Simulation summary

Formula	Space group	Theory	Result
(111)-oriented Ag$_{2}$HgSiO$_{4}$ surface	Fmm2, no. 42	r²SCAN	E$_{surf}$ 0.58 J m⁻²
CeZr$_{2}$N$_{4}$	Cmcm, no. 63	r²SCAN	rigidity modulus 111 GPa; E-modulus 281 GPa
Ta3WNi2N	Fd-3m	r²SCAN	rigidity modulus 139 GPa; E-modulus 358 GPa
Ag2AlBSe4	I-4	r2SCANh	computed minimum direct band gap 2.48 eV; computed energy gap including spin-orbit interaction 2.42 eV; calculated density 5.43 g/cm3; energy relative to the most stable decomposition products 32 meV atom⁻¹